Simulation summary

NH-terminated TiN(111) (1 ML of NH on the sites of the next N layer), Br atom (bonded to Hf; accepting an H bond from N; one of 4 alike) of intact adsorbed HfBr4, adsorbed at a surface density of 1.08 × 10¹⁴ per cm² / r2SCAN+rVV10 (remark: an idealized termination) / bonded Br–Hf distance 2.64 Å / H···acceptor distance of the hydrogen bond accepted from N 2.21 Å / vertical position with respect to the top non-H surface atom prior to adsorption 2.9 Å